Computed values

Calculations on diaspore (HAlO2) (space group Pnma) with rSCAN yield a conduction-band effective mass of 0.41 m₀.